Calculated properties

an isolated pair of neutral O and Sr atoms, lowest electronic state found, head-on collision, by centre-of-mass energy by scalar-relativistic MP2 (remark: not checked against measurements) → closest-approach distance at 1000 eV 0.4274 angstrom, closest-approach distance at 3000 eV 0.2774 angstrom